First-principles data

At the LAK + Boltzmann transport with a constant relaxation time level, LaRh3B2 (P6/mmm, #191) (structure optimized with r2SCAN) (remark: the same calculation in r2SCAN missed its lab check on Hall coefficients for a constant mean free path; so anisotropic that a polycrystal's value can lie far from the mean) shows an ordinary weak-field Hall coefficient at 295 K (negative if electron-like) (field along a) of 2.54 ×10⁻¹⁰ m³/C, an ordinary weak-field Hall coefficient at 295 K (negative if electron-like) (field along c) of 9.52 ×10⁻¹⁰ m³/C and an ordinary weak-field Hall coefficient at 295 K (negative if electron-like) (averaged over directions) of 4.87 ×10⁻¹⁰ m³/C.
At the HSE06 + Boltzmann transport with a constant mean free path level, L21 Ni2HfSn (structure optimized with r2SCAN) (remark: the same calculation in r2SCAN missed its lab check) shows an ordinary weak-field Hall coefficient at 295 K (negative if electron-like) of 3.76 ×10⁻¹⁰ m³/C.
According to PBEsol + Boltzmann transport with a constant relaxation time, thiospinel CuRh2S4 (structure optimized with r2SCAN) (remark: the same calculation in r2SCAN missed its lab check on Hall coefficients for a constant mean free path; the mean Hall coefficient's sign depends on the scattering that is assumed) has an ordinary weak-field Hall coefficient at 295 K (negative if electron-like) of -1.24 ×10⁻¹⁰ m³/C.
According to r2SCAN + Boltzmann transport with a constant relaxation time, half-Heusler LiInSn (structure optimized with r2SCAN) (remark: this method missed its lab check on Hall coefficients for a constant mean free path; its Fermi surface is small, so slight doping could change this greatly) has an ordinary weak-field Hall coefficient at 295 K (negative if electron-like) of -141 ×10⁻¹⁰ m³/C.
According to r2SCAN+SOC + Boltzmann transport with a constant mean free path, La3Ta2N6 (I4/mmm, #139) (structure optimized with r2SCAN) (remark: the same calculation in r2SCAN missed its lab check; so anisotropic that a polycrystal's value can lie far from the mean; numerically unsure, as it hardly conducts in one direction) has an ordinary weak-field Hall coefficient at 295 K (negative if electron-like) (field along a) of -27.7 ×10⁻¹⁰ m³/C, an ordinary weak-field Hall coefficient at 295 K (negative if electron-like) (field along c) of -12.0 ×10⁻¹⁰ m³/C and an ordinary weak-field Hall coefficient at 295 K (negative if electron-like) (averaged over directions) of -22.5 ×10⁻¹⁰ m³/C.
According to LAK + Boltzmann transport with a constant relaxation time, HfIrGe (Pnma, #62) (r²SCAN meta-GGA geometry, axes labelled c, a, b from longest to shortest) (remark: the same calculation in r2SCAN missed its lab check on Hall coefficients for a constant mean free path; the mean Hall coefficient's sign depends on the scattering that is assumed) has an ordinary weak-field Hall coefficient at 295 K (negative if electron-like) (field along a) of 0.140 ×10⁻¹⁰ m³/C, an ordinary weak-field Hall coefficient at 295 K (negative if electron-like) (field along b) of 0.755 ×10⁻¹⁰ m³/C, an ordinary weak-field Hall coefficient at 295 K (negative if electron-like) (field along c) of 0.388 ×10⁻¹⁰ m³/C and an ordinary weak-field Hall coefficient at 295 K (negative if electron-like) (averaged over directions) of 0.428 ×10⁻¹⁰ m³/C.
At the r2SCAN+SOC + Boltzmann transport with a constant relaxation time level, Cs4Au7Sn2 (R-3m) (r2SCAN structure) (remark: the same calculation in r2SCAN missed its lab check on Hall coefficients for a constant mean free path; a component's sign depends on the scattering that is assumed) shows an ordinary weak-field Hall coefficient at 295 K (negative if electron-like) (field along a) of -0.309 ×10⁻¹⁰ m³/C, an ordinary weak-field Hall coefficient at 295 K (negative if electron-like) (field along c) of -28.6 ×10⁻¹⁰ m³/C and an ordinary weak-field Hall coefficient at 295 K (negative if electron-like) (averaged over directions) of -9.73 ×10⁻¹⁰ m³/C.
At the LAK + Boltzmann transport with a constant relaxation time level, Li2BaSi (Pmmn, #59) (crystal structure from r2SCAN, cell edges a, c, b in order of increasing length) (remark: the same calculation in r2SCAN missed its lab check on Hall coefficients for a constant mean free path; its Fermi surface is small, so slight doping could change this greatly; the mean Hall coefficient's sign depends on the scattering that is assumed; so anisotropic that a polycrystal's value can lie far from the mean) shows an ordinary weak-field Hall coefficient at 295 K (negative if electron-like) (field along a) of -261 ×10⁻¹⁰ m³/C, an ordinary weak-field Hall coefficient at 295 K (negative if electron-like) (field along b) of -440 ×10⁻¹⁰ m³/C, an ordinary weak-field Hall coefficient at 295 K (negative if electron-like) (field along c) of 858 ×10⁻¹⁰ m³/C and an ordinary weak-field Hall coefficient at 295 K (negative if electron-like) (averaged over directions) of 52.4 ×10⁻¹⁰ m³/C.